* rhombohedral Sb2Te3 (space group No. 166), Te-site H, 6c Wyckoff site, 3 Sb neighbors, mean distance 3.00 Å: DD-RSH-CAM (remark: this charge state isn't settled) distance from the H atom to its nearest neighbour, Sb (charge +1) 1.75 Å, displacement of the H atom from the lattice site (charge +1) 1.23 Å, distance from the H atom to its nearest neighbour, Sb (charge -1) 1.73 Å, displacement of the H atom from the lattice site (charge -1) 1.41 Å
* antimonselite (Sb2Se3), Se-site H, 4c Wyckoff site, 3 Sb neighbors, mean distance 2.87 Å: HSE distance from the H atom to its nearest neighbour, Sb (charge +1) 1.75 Å, displacement of the H atom from the lattice site (charge +1) 0.90 Å, distance from the H atom to its nearest neighbour, Sb (charge -1) 1.73 Å, displacement of the H atom from the lattice site (charge -1) 1.21 Å